Computed values

When tetragonal AlCa2Ni3Si4 (P-4m2) is calculated with r2SCAN, the density of states within about 0.4 eV of the Fermi level is 0.386 states/eV per atom.
We ran PBEsol on Ru4Bi7Pb (Cm) and found that its density of states within about 0.4 eV of the Fermi level is 0.588 states/eV per atom, its shear modulus (Hill average) is 47.95 GPa, its Young's modulus (Hill average) is 124.3 GPa, its highest zone-centre vibration of the computed cell is 209.9 cm⁻¹, its Poisson's ratio (Hill average) is 0.297 and its longitudinal speed of sound in a polycrystal is 3.691 km/s.
We ran r2SCAN-L on a Hf-for-Zr substitution in orthorhombic YZnZr (Cmcm) (substitution level 1/12) and found that its density of states within about 0.4 eV of the Fermi level is 0.847 states/eV per atom.
When a Se-for-Te substitution (next to 1 Ag and 3 Pt) in rhombohedral Ag3Pt3Te8 (R-3m) (substitution level 1/16) is calculated with r2SCAN, the density of states within about 0.4 eV of the Fermi level is 0.502 states/eV per atom.
We ran BEEF-vdW on a neutral vanadium monovacancy in hexagonal Fe3GeV2 (P6_3/mmc) (36-atom supercell) (remark: doubtful) and found that its density of states within about 0.4 eV of the Fermi level is 1.038 states/eV per atom, its spin polarisation near the Fermi level is 9.99 %, its net spin moment of the cell is 28.35 μB and its largest spin moment on one atom is 1.770 μB.
When neutral O at an interstitial site in orthorhombic Ca2Pt4ScSi3 (C222) (30-atom supercell) is calculated with HSE06 (remark: doubtful: the average over energy may be far from the value at the Fermi level itself, and can even change the other way), the density of states within about 0.4 eV of the Fermi level is 0.387 states/eV per atom.
We ran PBEsol on orthorhombic Ag5CuSc6 (Immm) and found that its density of states within about 0.4 eV of the Fermi level is 0.963 states/eV per atom.
When a P-for-Ti substitution in orthorhombic CaO4Ti2 (Cmcm) (dopant: P, 12.5%) is calculated with BEEF-vdW, the density of states within about 0.4 eV of the Fermi level is 0.384 states/eV per atom.
We ran OFR2 on magnetite (ferroferric oxide) and found that its density of states within about 0.4 eV of the Fermi level is 0.718 states/eV per atom, its spin polarisation near the Fermi level is -52.42 % and its largest spin moment on one atom is 3.949 μB. In the lab, it shows an ordered moment of 4 μB (powder, for Fe, 298 K, A (tetrahedral) site, room temperature uncertain).
When Al substituting for Ge (site 1 of 11) in SnGe11 (Pm) (1 in 44) is calculated with optB86b-vdW, the density of states within about 0.4 eV of the Fermi level is 0.114 states/eV per atom.
We ran HSE06 on a neutral Ta vacancy (site 3 of 3) in Ta3TiC3Si (Cm) (24-atom cell) and found that its density of states within about 0.4 eV of the Fermi level is 0.235 states/eV per atom.
When Mg substituting for Cu (site 2 of 2) in famatinite Cu3SbS4 (I-42m) (1 in 12) is calculated with r2SCAN, the density of states within about 0.4 eV of the Fermi level is 0.278 states/eV per atom.
We ran HSE06 on Si substituting for As (4-fold site) in Ca2MgRh4As3 (P-4m2) (1 in 12) and found that its density of states within about 0.4 eV of the Fermi level is 0.290 states/eV per atom.
We ran r2SCAN on orthorhombic AsCoTi (Pnma) and found that its density of states within about 0.4 eV of the Fermi level is 0.506 states/eV per atom.
We ran r2SCAN on a neutral Nb monovacancy (8-fold site) in tetragonal Nb8V (I4/mmm) (27-atom supercell) and found that its density of states within about 0.4 eV of the Fermi level is 1.304 states/eV per atom.
We ran r2SCAN+SOC on monoclinic Si4Ta3Ti2 (P2_1/c) and found that its density of states within about 0.4 eV of the Fermi level is 0.406 states/eV per atom.